Calculated properties

Task: estimate the DD-r²SCANH result for 3R-silver gallate (ε_[11-20] = +1%, uniaxial).
Answer: calculated smallest direct gap 3.900 eV
Experimentally, unstrained AgGaO2 (β, Pna21) has a band gap of 2.1 eV.

Task: estimate the HISS result for Nb3Ru (Fm-3m).
Answer: density of states within about 0.2 eV of the Fermi level 0.502 states/eV per atom and mean Fermi velocity 5.607 10⁵ m/s

Task: estimate the PBEsol result for FeGa (Cmcm) (remark: not the ground state; without LO-TO splitting).
Answer: highest zone-center phonon 294 cm-1

Task: estimate the MACE-MPA-0 (machine-learned potential) result for Na2Tl3Br5 (C2/m).
Answer: shear modulus (Hill average) 7.07 GPa, Young's modulus (Hill average) 18.53 GPa, Poisson's ratio (Hill average) 0.310, longitudinal speed of sound in a polycrystal 2.243 km/s, transverse speed of sound in a polycrystal 1.177 km/s and elastic Debye temperature 120.5 K

Task: estimate the r²SCAN+D3(BJ) result for TiP2O6F2 (P-3m1) (+1.5% biaxial strain in the (0001) plane) (remark: without LO-TO splitting).
Answer: highest zone-center phonon 1146 cm-1

Q: What does vdW-DF-cx give for Zr2P2O (C2/m) (remark: doubtful: the result may owe much to the strain of another method's geometry)?
A: The density of states within about 0.2 eV of the Fermi level is 0.179 states/eV per atom.

Q: What does HSE06 give for Nb2AlC (R-3m)?
A: The volume is 14.7 Å³/atom.

Q: What does r2SCAN give for SrCaSn (F-43m)?
A: The electron effective mass is 0.48 m_e.